[PBEsol] La4SO3Te2 in C222: atomic volume = 23.5 Å3/atom
[MS2] 1T-HfS2 in P-3m1, sheet, 5 layers: theoretical minimum direct band gap = 2.064 eV
[PBEsol] CdHgSTe in P3m1: atomic volume = 29.7 Å3/atom
[r2SCAN+rVV10] zinc-blende silver(I) iodide, Co substituting for Ag, 1 in every 16 substituted (remark: doubtful: the moment doesn't fit the electron count, so bands are partly filled on this k-mesh): total spin moment m_s of the cell = 2.25 Bohr magnetons, largest local magnetic moment (spin contribution) = 2.066 Bohr magnetons
[r2SCAN] zirconium titanium oxide (ZrTi₃O₈) in Pm, neutral O vacancy (site 8 of 8), pure-element reservoirs, 24-atom supercell: E_f = 5.53 eV
[r2SCAN] intermetallic La₃Pt₃Bi₄ in I4̄3d, neutral Pt on the Bi site, pure-element reservoirs, 40-atom supercell: E_f = 0.86 eV
[r2SCAN] vanadium molybdenum nitride (VMoN₂) in P6₃/mmc, (101̄0) surface plane, film thickness 9.7 Å (remark: doubtful: it includes the strain energy of another functional's geometry): surface energy = 2.78 J/m²
[PBEsol] intermetallic MnCoPdNi(110) surface in Pmm2, film thickness 8.5 Å: surface energy = 1.98 J/m²
[HSE06@PBE] herzenbergite (tin(II) sulfide): theoretical minimum direct band gap = 1.591 eV [measured: smallest direct gap 1.3 eV (orthorhombic, approximate)]
[PBE] W₂GeSi₃(010) surface in Amm2, film thickness 9.1 Å: vacuum work function = 4.37 eV
[PET-OMat-S (machine-learned potential)] InGa2As2Bi in P3m1, Sn substituting for Bi, 1 in 4: substitution energy = -0.28 eV
[B3LYP] Mo3WO12 in P1 (remark: doubtful: it includes the strain energy of another functional's geometry): mixing energy relative to WO₃ and MoO₃ in the P21/c structure = 3.200 meV atom⁻¹
[LDA] ditantalum nitride (Ta₂N) in P3̄m1: theoretical bandgap = 0.00 eV [measured: Ta2N (hexagonal, P63/mmc): band gap 0 eV (metallic, no gap)]
[LDA] SnTiS₂Se₂ in P2/m, freestanding sheet, 1 ML: E_form = -0.79 eV/atom
[SevenNet-l3i5 (machine-learned potential)] CrB-type strontium monosilicide(001) surface in Cmcm, film thickness 10.1 Å: surface energy = 0.59 J/m²
[LDA] diamond cubic tin(110) surface, H-terminated 11.5 Å slab: theoretical minimum direct band gap = 0.760 eV [measured: bulk Sn (α, Fd-3m): band gap 0.0 eV (0 K)]
[rev-vdW-DF2] Hf2SSe2Te in Pm (remark: doubtful): D(E) averaged from about 0.2 eV below to about 0.2 eV above E_F = 0.087 states/eV per atom
[rev-vdW-DF2] intermetallic WMoPt₃Al₇ in P312: D(E) averaged from about 0.4 eV below to about 0.4 eV above E_F = 0.431 states/eV per atom
[LDA] CuZrSiAs in P4/nmm, neutral Si on the Cu site, 32-site supercell: D(E) averaged from about 0.4 eV below to about 0.4 eV above E_F = 0.312 states/eV per atom
[PBE] intermetallic TiWAl₆ in C2/m, neutral Ti on the Al site (next to 8 Al, 1 Ti and 3 W), 24-site supercell: average displacement of first-nearest-neighbor atoms away from the defect site = -0.011 Å, greatest distance moved by any host atom = 0.042 Å
[LDA] intermetallic PdNi in C2/m: D(E) averaged from about 0.2 eV below to about 0.2 eV above E_F = 1.605 states/eV per atom, mean Fermi velocity ⟨v_F⟩ = 2.297 10⁵ m/s, spin polarisation near the Fermi level = -76.10 %, largest local magnetic moment (spin contribution) = 0.773 Bohr magnetons
[LAK] sodium tungsten nitride (Na₃WN₃) in Cc, Cd substituting for Na (site 4 of 6), 1 in every 12 substituted (remark: doubtful: it includes the strain energy of another functional's geometry): substitution energy = 2.04 eV
[PBE] SiGe(100) surface in Pmma, H-terminated 7.9 Å slab: electron affinity χ = 3.33 eV
[SevenNet-0 (machine-learned potential)] Ni₂GeSi(010) surface in Pmn2₁, film thickness 10.8 Å: surface energy = 1.31 J/m²
[PW91] yttrium niobate (YNbO₄) in P2/c, (001) surface plane, film thickness 5.3 Å: electron affinity χ = 3.04 eV
[PBEsol] ZnBr2, sheet: electron affinity χ = 3.47 eV
[PBEsol] Ag2InGaSe4 in I-4 (remark: doubtful: it includes the strain energy of another functional's geometry): mixing energy relative to AgGaSe₂ and AgInSe₂ in the I4̄2d structure = 0.927 meV atom⁻¹
[HSE06+D3(BJ)] ZrGeTe(100) surface in P4/nmm, film thickness 9.6 Å: vacuum work function = 4.41 eV
[r2SCAN] zirconium tantalum carbide (ZrTa₄C₅) in C2/m, neutral interstitial O atom, 30-site supercell: greatest distance moved by any host atom = 0.351 Å
[PBE] wurtzite aluminum nitride(101̄0) surface, film thickness 8.1 Å (remark: doubtful: it includes the strain energy of another functional's geometry): surface energy = 2.18 J/m²
[PBE] intermetallic IrCuAl₃ in P3m1: E_form = -0.59 eV/atom
[PBEsol] LaY3O6 in Cm: shortest interatomic distance d_min = 2.170 Å